According to r²SCAN, Ge$_3$LaPt (space group I4mm, #107) has a lattice parameter along the a axis of 4.538 Å, a c-axis length of 9.858 Å, a volumetric mass density of 9.027 g/cm^3, a mean NN distance of 2.641 Å, a shortest bond length from Ge to its first coordination sphere of 2.466 Å and a first-shell Ge bond distance (max.) of 2.672 Å.
At the RS-DDH level, wurtzite MgSe (space group P63mc) (+2.4% biaxial strain in the (10-10) plane) shows a calculated minimum vertical band gap of 3.882 eV. In experiments on unstrained MgSe (zincblende, F-43m), the band gap is 4.0 eV.